{"compound": "the gas-phase reaction MoO2Cl2(NCMe) → MoO2Cl2 + MeCN", "system": "NCMe: acetonitrile", "method": "a collision-limit estimate on r²SCAN-D4//PBE0-D3(BJ)", "remark": "not checked against measurements; at the collision or kT/h limit", "common logarithm of an upper bound on the high-pressure-limit rate constant in s⁻¹ at 200 °C": 13.0}
{"compound": "an adlayer of atomic N on Si-terminated IrSi(011) (axes b < a < c)", "system": "1.57 nm² cell", "method": "RPBE//rev-vdW-DF2", "remark": "not checked against measurements; the surface itself rearranges", "integral formation energy per adsorbate at 7.6 nm⁻², referred to gaseous N2 [eV]": 1.03}
{"compound": "gaseous SiH2(CF3)", "system": "name: dihydrido(trifluoromethyl)silicon", "method": "PBE0-D3(BJ)//ωB97X-D3(BJ)", "remark": "not checked against measurements", "first vertical ionization energy [eV]": 9.57, "adiabatic IE with rearrangement upon ionization [eV]": 6.88, "vertical electron affinity [eV]": 1.47, "VDE (anion) [eV]": 2.70}
{"compound": "the reaction H2* + Cl* → HCl* + H* on N/Ti-terminated TiN(100)", "method": "rev-vdW-DF2", "remark": "freeing the products takes more than this barrier; a reactant or product has no intact minimum", "r‡(H–H), breaking bond [Å]": 3.76, "length of the forming H-Cl bond in the transition state [Å]": 1.30, "magnitude of the TS imaginary frequency with the slab atoms held fixed [cm⁻¹]": 211, "Bader charge on the adsorbate in the transition state (net) [e]": -0.51, "ΔZPE‡ (forward) [eV]": -0.03}